Computed values

| Formula | Symmetry | Case | Functional | Remark | Result |
|---|---|---|---|---|---|
| Ge monovacancy in the vicinity of the Si0.5Ge0.5(001)/SiO2 interface with Si0.5Ge0.5 epitaxially strained to Si | - | 4.9 Å into the Si0.5Ge0.5 from interface 1, at a site bonded to 2 Ge + 2 Si | r²SCAN | one site in one model; the same calculation in HSE06 missed its lab check | effective correlation energy U (charge 0) 0.38 eV |
| ZrN | Fm-3m | Mg on Zr's site | r²SCAN | - | Bader charge of Mg 1.73 e; magnetic moment of Mg 0 μB; shortest Mg-N distance 2.26 Å |
| hydroxylated monoclinic HfO2(001), with 7.6 bridging OH per nm² | - | O atom (in CHO2; bonded to C, and to Hf of the surface) of reacted HCOOH (split into CHO2 (on Hf) and H (on O)), coverage 0.95 per nm² | PBEsol ΔSCF on r²SCAN+rVV10 geometries | its lab check passed, but had no case like this; other products may be lower | core-level O 1s binding energy (from the vacuum level of the adsorbate-free surface, calibrated to one measured line) 537.13 eV; core-level O 1s binding-energy shift (relative to the substrate's own line) 1.73 eV |
| HfSiO4 | I41/amd | Al on Si's site next to Ti on Hf's site, charge +2, spin 3/2, about C1 symmetry, nucleus: O with 1 Al at 1.81 Å and 2 Hf at 2.20 to 2.37 Å, with the most spin | r²SCAN on HSE06 geometries | - | quadrupole coupling eQVzz/h of ¹⁷O -11.8 MHz; net spin on the atom (in its Voronoi cell) 0.707 electrons |
| In-Zn-O in the amorphous phase (In:Zn at. ratio 1:1) | - | O atom (bonded to 2 In and 2 Zn; 3.13 Å from the defect) at an O vacancy (charge 0; the missing O was bonded to 4 In; nearest metals In at 1.4 Å, In at 2.0 Å, In at 2.4 Å, In at 2.5 Å and Zn at 3.3 Å) | HSE06 on r²SCAN geometries | such values missed their lab check; a learned potential made the glass | quadrupole coupling C_Q of ¹⁷O 2.63 MHz |
| reaction RuCp2* → Ru(cyclo[CCHCHCHCH])(Cp)* + H* on Ru(10-11) | - | - | harmonic transition-state theory on RPBE//rev-vdW-DF2 | an adsorbate's ring lies on the surface, and has nearly left its metal | log10 of the backward rate constant in s⁻¹ (300 °C, per site at unit coverages) -10.7 |
| rutile SnO2 | P42/mnm | N on O's site next to N on O's site, charge +2, spin 1, about C1 symmetry, nucleus: Sn with 4 O at 1.94 to 2.08 Å and 2 N at 2.12 to 2.41 Å, 2.12 Å from the atom with the most spin | r²SCAN on HSE06 geometries | - | net spin on the atom (in its Voronoi cell) 0.028 electrons |
| gas-phase abstraction Ru(dmbd)(CO)3 + Br → Ru(CH3C(CH2)C(CH2)CH2)(CO)3 + HBr | - | dmbd: 2,3-dimethylbutadiene | PW6B95-D3(BJ)//ωB97X-D3(BJ) | the same calculation in ωB97M-V missed its lab check on activation energies; the saddle lies below the separated products | activation enthalpy at 298 K (from separated reactants, doublet path) 7.8 kJ/mol |
| monoclinic ZrO2 | P21/c | Al on Zr's site next to Y on Zr's site, charge -1, spin 1/2, about C1 symmetry, nucleus: Zr with 7 O at 2.05 to 2.28 Å, 6.76 Å from the atom with the most spin | r²SCAN on HSE06 geometries | this charge is never the stable one; the isotropic part lacks core polarization; in a test radical the isotropic part was over 25% off the all-electron value | axial ⁹¹Zr hyperfine coupling b (A∥ = a + 2b) -0.31 MHz |
| germanium (Ge) | - | nearest-neighbor Al_Ge–P_Ge pair, at the measured lattice, charge 0, C3v symmetry, local vibrational mode: the 3rd highest of 3, 2-fold degenerate | RPBE | - | harmonic wavenumber (64-site cell, one k-point) 338 cm-1 |
| hydroxylated bixbyite In2O3(111), with 3.4 bridging OH per nm² | - | surface In atom (bonded to 5 O; 1.5 Å below the adsorbate-free surface's top heavy atom) beside reacted Hf(NEtMe)4 (turned into C12H33HfN4 (with H from the slab, on O)), coverage 0.56 per nm² | PBEsol ΔSCF on r²SCAN+rVV10 geometries | its lab check passed, but had no case like this; its calibration, in a metal, may not carry over; other products may be lower; less sure, as electrons probably drifted into a level that the hole pulls down | core-level In 3d5/2 binding energy (from the vacuum level of the adsorbate-free surface, calibrated to one measured line) 448.58 eV |
| hexagonal La2O3 | P-3m1 | Co on La's site, net spin 2 μB at charge -2 and 1 μB at charge -3 | r²SCAN | it has rearranged away from the named sites | mass-weighted displacement ΔQ between the charge states (-2/-3) 3.10 amu^½ Å; largest displacement of an atom between the charge states (-2/-3) 0.27 Å |
| anatase TiO2 | I41/amd | vacancy of Ti, net spin 2 μB at charge 0 and 1 μB at charge -1, in a metastable form at charge 0 | DD-r²SCAN | one charge is never the lowest (negative U); one vibration describes it poorly; such barriers missed their lab check, and real ones can be far lower | classical capture barrier from the configuration-coordinate curves (electron capture at charge 0) 0.12 eV |
| amorphous In-Ga-Zn oxide (In:Ga:Zn = 2:3:1) | - | O atom (bonded to 1 In and 2 Ga at 1.93 to 2.17 Å), defect-free, quenched sample 4 | r²SCAN with semicore states | such values missed their lab check; a learned potential made the glass | quadrupole coupling C_Q of ¹⁷O 1.95 MHz |
| Ga-Zn-O in the amorphous phase (Ga:Zn at. ratio 1:1) | - | O atom (bonded to 1 Ga and 3 Zn; 3.60 Å from the defect) at an O vacancy (charge 0; the missing O was bonded to 2 Ga and 1 Zn; nearest metals Ga at 1.2 Å, Ga at 1.7 Å, Zn at 2.7 Å, Ga at 3.1 Å and Zn at 3.3 Å) | r²SCAN | not checked against measurements; a learned potential made the glass; with the core hole its sign may differ | initial-state O 1s binding-energy shift (relative to its element's mean in the defect-free film) 0.19 eV; initial-state O 1s binding-energy shift (relative to the same atom without the defect) 0.12 eV |
| cubic rhodium metal (Rh) | Fm-3m, no. 225 | pair formed by an off-center F_Rh substitutional defect and an interstitial C atom, 108-site supercell | r²SCAN | not checked against measurements; may include binding to the vacancy beside F; only an order of magnitude, with no vibrational entropy | log10 of the equilibrium pairing constant (the pairs' concentration over the product of the lone atoms', all per host atom, in dilute solution at 100 °C) 6.4; log10 of the equilibrium pairing constant (the pairs' concentration over the product of the lone atoms', all per host atom, in dilute solution at 400 °C) 3.8 |
| alpha-aluminum oxide | R-3c, no. 167 | nearest-neighbor Hf_Al–Vac_O pair, charge -1, spin 1, about C1 symmetry, nucleus: O with 4 Al at 1.85 to 2.08 Å, 3.24 Å from the atom with the most spin | HSE | the ground state is unsure | net p spin on the atom (in its PAW sphere) 0.026 electrons |
| normal-density amorphous SiO2 generated by bond switching | - | one NO molecule, at one cell's lowest site, centred 3 Å from the nearest atom of the undisturbed glass, closest contact N to O 2.77 Å, at rest | r²SCAN+rVV10 | the glass is a bond-switching model; the search can miss sites where the gas takes an electron or reacts | harmonic wavenumber of the guest with the glass held still (highest mode) 1980 cm-1; harmonic wavenumber of the guest with the glass held still (2nd highest mode) 160 cm-1; harmonic wavenumber of the guest with the glass held still (3rd highest mode) 100 cm-1; harmonic wavenumber of the guest with the glass held still (4th highest mode) 90 cm-1; harmonic wavenumber of the guest with the glass held still (5th highest mode) 80 cm-1; harmonic wavenumber of the guest with the glass held still (6th highest mode) 40 cm-1 |
| 4H-silicon carbide | - | nearest-neighbor Mg_Si–Sc_Si pair, 4H polytype, charge +1, spin 2, on the hexagonal site of Si and the quasi-cubic site of Si, about Cs symmetry, nucleus: Mg with 4 C at 2.09 to 2.15 Å, part of the defect, 5.08 Å from the atom with the most spin | DD-PBE0 on HSE06 geometries | the ground state is unsure | quadrupole coupling eQVzz/h of ²⁵Mg -0.91 MHz; net spin on the atom (in its Voronoi cell) 0.151 electrons |
| Al(CH3CH(CH2)CH3)2(Me-amd) adsorbed on Al/Ru-terminated RuAl(110) | - | Me-amd: N,N'-dimethylacetamidinate | optB88-vdW//rev-vdW-DF2 | the same calculation in rev-vdW-DF2 missed its lab check on binding energies | harmonic free energy of adsorption at 10 Pa (200 °C) -0.92 eV; harmonic free energy of adsorption at 10 Pa (300 °C) -0.55 eV; harmonic free energy of adsorption at 10 Pa (400 °C) -0.19 eV |
| gallium arsenide (GaAs) | - | nearest-neighbor Zn_Ga–Vac_As pair, charge +2 | r²SCAN | such values missed their lab check, which had only other elements; one k-point can split like atoms by about 0.3 eV | initial-state Ga 2p binding-energy shift from the perfect crystal (mean over 3 atoms 3.7 Å from the defect's centre) 1.09 eV; initial-state Ga 2p binding-energy shift from the perfect crystal (mean over 3 atoms 4.2 Å from the defect's centre) 0.33 eV; initial-state Ga 2p binding-energy shift from the perfect crystal (mean over 3 atoms 4.9 Å from the defect's centre) 0.25 eV |
| gallium nitride (GaN) | - | nearest-neighbor B_Ga–Fe_Ga pair, charge 0, spin 5/2, about C1 symmetry, nucleus: Ga with 4 N at 1.94 to 1.95 Å, 3.22 Å from the atom with the most spin | HSE | - | net spin on the atom (in its Voronoi cell) 0.009 electrons; net s spin on the atom (in its PAW sphere) 0.002 electrons; net p spin on the atom (in its PAW sphere) 0.005 electrons; net d spin on the atom (in its PAW sphere) 0.004 electrons |
| bare CoSi2(111), ending in a Si-Co-Si trilayer | - | ordered monolayer of the amine C18H39N (R-NH2 → RNH2*, R = octadecyl), 4.1 molecules per nm², 2 per cell | BEEF-vdW on rev-vdW-DF2 geometries | not checked against measurements; not every molecule is bonded to the surface | reaction energy per molecule (from the uncoated surface and the gas, negative if favourable) -1.57 eV |
| (111) face of Cu2O with no preadsorbed species | - | etch step CF4(g) → CF3 (near the surface, with no covalent bond to it) + F (on 1 Cu), with the surface's Cu-Cu and Cu-Cu formed (CF4 breaking its C-F bond), 1.24 nm² cell | HSE06-D3(BJ)//r²SCAN+rVV10 | not checked against measurements; its electronic state is in doubt; the surface is metastable, as it has a lower form | activation barrier (from the adsorbed state) 2.20 eV; transition-state energy (relative to the separated reactants) 2.02 eV; reverse barrier 0.10 eV; overall barrier (largest rise from any state to a later one) 2.20 eV |